Calculated properties

## Al<sub>3</sub>O<sub>4</sub>F (space group #9), T = 600 K
r²SCAN results
lattice heat conductivity: 6.2 W/(m·K)
κ<sub>L</sub> (isotopically pure): 6.2 W/(m·K)
lattice contribution to the thermal conductivity with 100 nm grains: 5.3 W/(m·K)
lattice thermal diffusivity (D<sub>lat</sub>): 1.5 mm²/s
volumetric heat capacity at constant volume: 4.11 MJ/(m³ K)
anharmonic linewidth/frequency (heat-capacity-weighted, %): 2.5

## SrYO(BO<sub>3</sub>) (space group #62), T = 600 K
r²SCAN results
lattice heat conductivity: 2.0 W/(m·K)
κ<sub>L</sub> (isotopically pure): 2.0 W/(m·K)
lattice contribution to the thermal conductivity with 100 nm grains: 1.7 W/(m·K)
lattice thermal diffusivity (D<sub>lat</sub>): 0.73 mm²/s
volumetric heat capacity at constant volume: 2.68 MJ/(m³ K)
anharmonic linewidth/frequency (heat-capacity-weighted, %): 4.8

## Ba<sub>3</sub>TeSe<sub>2</sub> (space group #164), T = 600 K
r2SCAN+rVV10 results
κ<sub>L</sub> along a: 2.3 W/(m·K)
lattice thermal conductivity κ<sub>l</sub> in the b direction: 2.3 W/(m·K)
lattice part of the thermal conductivity along c: 2.6 W/(m·K)

## omeiite (OsAs2) (space group Pnnm), at 600 K
r²SCAN results
lattice heat conductivity: 14 W/(m·K)
κ<sub>L</sub> (isotopically pure): 14 W/(m·K)
lattice contribution to the thermal conductivity with 100 nm grains: 9.4 W/(m·K)
lattice thermal diffusivity (D<sub>lat</sub>): 5.9 mm²/s
volumetric heat capacity at constant volume: 2.38 MJ/(m³ K)
anharmonic linewidth/frequency (heat-capacity-weighted, %): 0.76

## MgCoSnO4 (space group Imma), at 300 K
r2SCAN+U results
κ<sub>L</sub> along a: 21 W/(m·K)
lattice thermal conductivity κ<sub>l</sub> in the b direction: 25 W/(m·K)
lattice part of the thermal conductivity along c: 20 W/(m·K)

## Zn<sub>2</sub>MnPd<sub>2</sub>O<sub>8</sub> (space group #12), T = 600 K
r²SCAN results
κ<sub>L</sub> along a: 3.4 W/(m·K)
lattice thermal conductivity κ<sub>l</sub> in the b direction: 6.9 W/(m·K)
lattice part of the thermal conductivity along c: 6.5 W/(m·K)

## BaCaMnTe3 (space group Pnma), at 300 K
r2SCAN+rVV10 results
lattice heat conductivity: 0.88 W/(m·K)
κ<sub>L</sub> (isotopically pure): 0.88 W/(m·K)
lattice contribution to the thermal conductivity with 100 nm grains: 0.73 W/(m·K)
lattice thermal diffusivity (D<sub>lat</sub>): 0.73 mm²/s
volumetric heat capacity at constant volume: 1.21 MJ/(m³ K)
anharmonic linewidth/frequency (heat-capacity-weighted, %): 3.5

## LaBiO<sub>4</sub> (space group #14), T = 300 K
r²SCAN results
κ<sub>L</sub> along a: 2.8 W/(m·K)
lattice thermal conductivity κ<sub>l</sub> in the b direction: 4.2 W/(m·K)
lattice part of the thermal conductivity along c: 4.8 W/(m·K)

## indium monosulfide (space group #58), T = 300 K
r²SCAN results
lattice heat conductivity: 6.4 W/(m·K)
κ<sub>L</sub> (isotopically pure): 6.4 W/(m·K)
lattice contribution to the thermal conductivity with 100 nm grains: 3.3 W/(m·K)
lattice thermal diffusivity (D<sub>lat</sub>): 4.1 mm²/s
volumetric heat capacity at constant volume: 1.55 MJ/(m³ K)
anharmonic linewidth/frequency (heat-capacity-weighted, %): 1.7

## Li<sub>2</sub>CeP<sub>2</sub> (space group #164), T = 600 K
r²SCAN results
κ<sub>L</sub> along a: 5.0 W/(m·K)
lattice thermal conductivity κ<sub>l</sub> in the b direction: 5.0 W/(m·K)
lattice part of the thermal conductivity along c: 3.1 W/(m·K)

## SrPt(BO<sub>3</sub>)<sub>2</sub> (space group #148), T = 600 K
r²SCAN results
lattice heat conductivity: 4.9 W/(m·K)
κ<sub>L</sub> (isotopically pure): 5.0 W/(m·K)
lattice contribution to the thermal conductivity with 100 nm grains: 3.7 W/(m·K)
lattice thermal diffusivity (D<sub>lat</sub>): 1.6 mm²/s
volumetric heat capacity at constant volume: 3.04 MJ/(m³ K)
anharmonic linewidth/frequency (heat-capacity-weighted, %): 2.5

## barium bromate (space group #15), T = 300 K
r²SCAN results
κ<sub>L</sub> along a: 1.4 W/(m·K)
lattice thermal conductivity κ<sub>l</sub> in the b direction: 0.83 W/(m·K)
lattice part of the thermal conductivity along c: 1.3 W/(m·K)

## BiRuTe (space group #14), T = 300 K
r²SCAN results
κ<sub>L</sub> along a: 11 W/(m·K)
lattice thermal conductivity κ<sub>l</sub> in the b direction: 11 W/(m·K)
lattice part of the thermal conductivity along c: 11 W/(m·K)

## Ba<sub>2</sub>MnIrO<sub>6</sub> (space group #225), T = 300 K
r2SCAN+U results
lattice heat conductivity: 3.1 W/(m·K)
κ<sub>L</sub> (isotopically pure): 3.1 W/(m·K)
lattice contribution to the thermal conductivity with 100 nm grains: 2.6 W/(m·K)
lattice thermal diffusivity (D<sub>lat</sub>): 1.2 mm²/s
volumetric heat capacity at constant volume: 2.57 MJ/(m³ K)
anharmonic linewidth/frequency (heat-capacity-weighted, %): 4.3

## Ca5Sb2Te2 (space group Cmce), at 600 K
r2SCAN+rVV10 results
κ<sub>L</sub> along a: 0.68 W/(m·K)
lattice thermal conductivity κ<sub>l</sub> in the b direction: 0.56 W/(m·K)
lattice part of the thermal conductivity along c: 0.64 W/(m·K)

## ZrSeS (space group #156), T = 600 K
r2SCAN+rVV10 results
κ<sub>L</sub> along a: 5.8 W/(m·K)
lattice thermal conductivity κ<sub>l</sub> in the b direction: 5.8 W/(m·K)
lattice part of the thermal conductivity along c: 1.4 W/(m·K)

## IrSiSe (space group P21/c), at 300 K
r²SCAN results
κ<sub>L</sub> along a: 21 W/(m·K)
lattice thermal conductivity κ<sub>l</sub> in the b direction: 27 W/(m·K)
lattice part of the thermal conductivity along c: 26 W/(m·K)

## NbS<sub>4</sub> (space group #15), T = 300 K
r2SCAN+rVV10 results
κ<sub>L</sub> along a: 12 W/(m·K)
lattice thermal conductivity κ<sub>l</sub> in the b direction: 1.0 W/(m·K)
lattice part of the thermal conductivity along c: 1.4 W/(m·K)

## AuInS<sub>2</sub> (space group #166), T = 300 K
r²SCAN results
κ<sub>L</sub> along a: 7.0 W/(m·K)
lattice thermal conductivity κ<sub>l</sub> in the b direction: 7.0 W/(m·K)
lattice part of the thermal conductivity along c: 16 W/(m·K)

## SrCaMgSbAs (space group #36), T = 300 K
r2SCAN+rVV10 results
κ<sub>L</sub> along a: 3.8 W/(m·K)
lattice thermal conductivity κ<sub>l</sub> in the b direction: 2.2 W/(m·K)
lattice part of the thermal conductivity along c: 2.4 W/(m·K)

## Si7C (space group P-43m), at 600 K
r²SCAN results
lattice heat conductivity: 37 W/(m·K)
κ<sub>L</sub> (isotopically pure): 37 W/(m·K)
lattice contribution to the thermal conductivity with 100 nm grains: 19 W/(m·K)
lattice thermal diffusivity (D<sub>lat</sub>): 17 mm²/s
volumetric heat capacity at constant volume: 2.22 MJ/(m³ K)
anharmonic linewidth/frequency (heat-capacity-weighted, %): 0.98

## InGeNbO<sub>6</sub> (space group #102), T = 300 K
r²SCAN results
κ<sub>L</sub> along a: 11 W/(m·K)
lattice thermal conductivity κ<sub>l</sub> in the b direction: 11 W/(m·K)
lattice part of the thermal conductivity along c: 11 W/(m·K)

## GdMnGe2O7 (space group Cmme), at 600 K
r2SCAN+U results
lattice heat conductivity: 3.6 W/(m·K)
κ<sub>L</sub> (isotopically pure): 3.6 W/(m·K)
lattice contribution to the thermal conductivity with 100 nm grains: 2.8 W/(m·K)
lattice thermal diffusivity (D<sub>lat</sub>): 1.1 mm²/s
volumetric heat capacity at constant volume: 3.29 MJ/(m³ K)
anharmonic linewidth/frequency (heat-capacity-weighted, %): 3.0

## Cs2Ti(IO3)6 (space group R-3), at 300 K
r²SCAN results
κ<sub>L</sub> along a: 0.96 W/(m·K)
lattice thermal conductivity κ<sub>l</sub> in the b direction: 0.96 W/(m·K)
lattice part of the thermal conductivity along c: 1.1 W/(m·K)

## Li<sub>4</sub>SrN<sub>2</sub> (space group #141), T = 600 K
r²SCAN results
κ<sub>L</sub> along a: 5.2 W/(m·K)
lattice thermal conductivity κ<sub>l</sub> in the b direction: 5.2 W/(m·K)
lattice part of the thermal conductivity along c: 1.8 W/(m·K)

## TmCrTeO<sub>6</sub> (space group #163), T = 300 K
r2SCAN+U results
lattice heat conductivity: 13 W/(m·K)
κ<sub>L</sub> (isotopically pure): 13 W/(m·K)
lattice contribution to the thermal conductivity with 100 nm grains: 7.6 W/(m·K)
lattice thermal diffusivity (D<sub>lat</sub>): 5.2 mm²/s
volumetric heat capacity at constant volume: 2.52 MJ/(m³ K)
anharmonic linewidth/frequency (heat-capacity-weighted, %): 0.74

## dicalcium aluminate (space group #69), T = 600 K
r²SCAN results
κ<sub>L</sub> along a: 3.4 W/(m·K)
lattice thermal conductivity κ<sub>l</sub> in the b direction: 2.8 W/(m·K)
lattice part of the thermal conductivity along c: 3.3 W/(m·K)

## VCr2Ga (space group Ama2), at 600 K
r²SCAN results
remark: metallic, and in good metals electrons carry most of the heat; the lattice part leaves out scattering by electrons, so may be too high
lattice heat conductivity: 8.3 W/(m·K)
κ<sub>L</sub> (isotopically pure): 8.4 W/(m·K)
lattice contribution to the thermal conductivity with 100 nm grains: 6.9 W/(m·K)
lattice thermal diffusivity (D<sub>lat</sub>): 2.9 mm²/s
volumetric heat capacity at constant volume: 2.89 MJ/(m³ K)
anharmonic linewidth/frequency (heat-capacity-weighted, %): 0.64

## SrGa<sub>2</sub>P<sub>2</sub> (space group #194), T = 600 K
r²SCAN results
lattice heat conductivity: 4.9 W/(m·K)
κ<sub>L</sub> (isotopically pure): 4.9 W/(m·K)
lattice contribution to the thermal conductivity with 100 nm grains: 3.5 W/(m·K)
lattice thermal diffusivity (D<sub>lat</sub>): 2.7 mm²/s
volumetric heat capacity at constant volume: 1.81 MJ/(m³ K)
anharmonic linewidth/frequency (heat-capacity-weighted, %): 2.1

## BaSrF<sub>2</sub> (space group #166), T = 300 K
r²SCAN results
remark: metallic, and in good metals electrons carry most of the heat; the lattice part leaves out scattering by electrons, so may be too high
κ<sub>L</sub> along a: 4.2 W/(m·K)
lattice thermal conductivity κ<sub>l</sub> in the b direction: 4.2 W/(m·K)
lattice part of the thermal conductivity along c: 4.8 W/(m·K)

## SrNi2(PO4)2 (space group P-1), at 300 K
r2SCAN+U results
lattice heat conductivity: 2.4 W/(m·K)
κ<sub>L</sub> (isotopically pure): 2.4 W/(m·K)
lattice contribution to the thermal conductivity with 100 nm grains: 1.8 W/(m·K)
lattice thermal diffusivity (D<sub>lat</sub>): 0.97 mm²/s
volumetric heat capacity at constant volume: 2.45 MJ/(m³ K)
anharmonic linewidth/frequency (heat-capacity-weighted, %): 3.2

## InAl2Sb3 (space group Cc), at 300 K
r2SCAN+rVV10 results
κ<sub>L</sub> along a: 16 W/(m·K)
lattice thermal conductivity κ<sub>l</sub> in the b direction: 15 W/(m·K)
lattice part of the thermal conductivity along c: 15 W/(m·K)